When a C atom (bonded to 3 H and N) of intact adsorbed MeNH2 on bare α-Al2O3(0001) (coverage 0.73 per nm²) is calculated with HSE06 ΔSCF on r²SCAN+rVV10 geometries (remark: not checked against measurements), the core-level C 1s binding-energy shift (relative to C bonded to 3 H and N in gaseous MeNH2) is 0.45 eV.
We ran r²SCAN ΔSCF on r²SCAN+rVV10 geometries on a C atom (in C6H15O3Ti; bonded to H, O and 2 C; one of 2 alike) of the adsorbed product of the step O-Ti(OiPr)3* + H2O → O-Ti(OH)(OiPr)2* + iPrOH (earlier: Ti(OiPr)4 binds at O-H and loses OiPr as iPrOH) on hydroxylated monoclinic HfO2(-111) surface (2.3 terminal OH/nm², 2.3 bridging OH/nm²) (coverage 0.76 per nm²) (remark: not checked against measurements; the product may have lower forms) and found that its core-level C 1s binding-energy shift (relative to C bonded to H, O and 2 C in gaseous Ti(OiPr)4) is -0.44 eV, its initial-state part of the C 1s shift (relative to C bonded to H, O and 2 C in gaseous Ti(OiPr)4) is 0.57 eV and its final-state (screening) part of the C 1s shift (relative to C bonded to H, O and 2 C in gaseous Ti(OiPr)4) is -1.01 eV.
When a C atom (in a molecule with no bond to the surface; bonded to 2 H, N and C; one of 8 alike) of intact adsorbed Hf(NEt2)4 on silylated SiO2 (α-cristobalite, (101) face) with 2.4 –OSi(CH₃)₃ and 2.4 residual OH per nm² (coverage 0.61 per nm²) is calculated with r²SCAN ΔSCF on r²SCAN+rVV10 geometries (remark: not checked against measurements; one of several forms of this termination), the core-level C 1s binding-energy shift (relative to C bonded to 2 H, N and C in gaseous Hf(NEt2)4, a mean over 8 such atoms) is -0.67 eV, the initial-state part of the C 1s shift (relative to C bonded to 2 H, N and C in gaseous Hf(NEt2)4, a mean over 8 such atoms) is -0.13 eV and the final-state (screening) part of the C 1s shift (relative to C bonded to 2 H, N and C in gaseous Hf(NEt2)4, a mean over 8 such atoms) is -0.54 eV.
When a C atom (bonded to 2 H, C and Zn, and to Zr of the surface) of intact adsorbed ZnEt2 on hydroxylated monoclinic ZrO2(-111), with 4.5 bridging OH per nm² (coverage 0.75 per nm²) is calculated with r²SCAN ΔSCF on r²SCAN+rVV10 geometries (remark: not checked against measurements; a bond of the surface opens), the C 1s CLS relative to C bonded to 2 H, C and Zn in gas-phase DEZ is -1.23 eV, the initial-state C 1s CLS relative to C bonded to 2 H, C and Zn in gas-phase DEZn is 0.20 eV and the final-state (screening) part of the C 1s shift (relative to C bonded to 2 H, C and Zn in gaseous ZnEt2) is -1.43 eV.
When a C atom (bonded to O and 2 C, and to Si of the surface) of intact adsorbed acetylacetone (enol) on adsorbate-free Si(111) (2×2) surface with adatoms and rest atoms (coverage 0.65 per nm²) is calculated with r²SCAN ΔSCF on r²SCAN+rVV10 geometries (remark: not checked against measurements; the real surface's full reconstruction is left out; at best metastable, as a reacted form is lower), the C 1s core-level shift relative to C bonded to O and 2 C in gas-phase Hacac (heavy-atom neighbors at 1.25, 1.43 and 1.50 Å) is -2.25 eV, the initial-state part of the C 1s shift (relative to C bonded to O and 2 C in gaseous Hacac, 1.25, 1.43 and 1.50 Å from its heavy neighbours) is 0.13 eV and the final-state (screening) part of the C 1s shift (relative to C bonded to O and 2 C in gaseous Hacac, 1.25, 1.43 and 1.50 Å from its heavy neighbours) is -2.38 eV.
When a C atom (bonded to 2 H and C, and to Si of the surface) of intact adsorbed GaEt3 on bare β-Si3N4 (0001) surface (coverage 0.67 per nm²) is calculated with r²SCAN ΔSCF on r²SCAN+rVV10 geometries (remark: not checked against measurements; the surface is metastable, as it has a lower form; partly dissociated, with a bond stretched by over 18%; at best metastable, as a reacted form is lower), the CLS of C 1s relative to C bonded to 2 H, C and Ga in triethylgallium vapour is 0.60 eV, the initial-state contribution to the C 1s core-level shift relative to C bonded to 2 H, C and Ga in gas-phase GaEt3 is 1.80 eV and the final-state (screening) part of the C 1s shift (relative to C bonded to 2 H, C and Ga in gaseous GaEt3) is -1.20 eV.